Calculated properties

r2SCAN+rVV10 with HSE06 band edges predicts that a native As interstitial in monoclinic InAsSe3 (space group C2/m, no. 12) (remark: further charges may be stable) has an E(+/0) - E_VBM of 0.83 eV and an E_CBM - E(+/0) of 0.05 eV.
r2SCAN+rVV10 gives monoclinic gallium(III) telluride (Ga2Te3) (space group C2/m, no. 12) a monolayer electron affinity of 4.33 eV, a layer thickness between outermost atomic planes of 4.67 Å, a bulk layer spacing d of 7.19 Å and a distance of closest approach between atoms of different layers of 4.06 Å.